DFT results

Q: What does ωB97X-D3(BJ) give for gaseous NHSiMe3⁻ (singlet, anion of: trimethylsilylaminyl radical)?
A: The C-H bond length is 1.105 Å, the shortest Si-C bond length is 1.902 Å, the longest Si-C bond length is 1.923 Å, the Si-N distance is 1.657 Å and the N-H bond length is 1.016 Å.

Task: estimate the DFT (r2SCAN) result for an extra H atom at the dangling bond of a C atom bound to three Si atoms near the interface in model 3 of SiO₂ on the (0001) and (000-1) faces of 4H-SiC (0.9 Å into the 4H-SiC from interface 2, the C face, (000-1), of 4H-SiC against SiO2) (remark: one site in one model; this method missed its lab check).
Answer: C-H bond length (charge state 0) 1.099 Å, harmonic C-H stretch wavenumber (charge state 0) 3010 cm-1, anharmonic C-H stretch wavenumber (charge state 0) 2891 cm-1, harmonic C-D stretch wavenumber (charge state 0) 2210 cm-1 and anharmonic C-D stretch wavenumber (charge state 0) 2145 cm-1

Q: What does ωB97X-D3(BJ) give for gaseous C2H5F (name: fluoroethane)?
A: The C-H bond length is 1.093 Å, the C-C distance is 1.511 Å and the C-F bond length is 1.395 Å.

Task: estimate the ωB97X-D3(BJ) result for gaseous i-C4H10 (name: isobutane).
Answer: C-H bond length 1.102 Å and C-C bond length 1.531 Å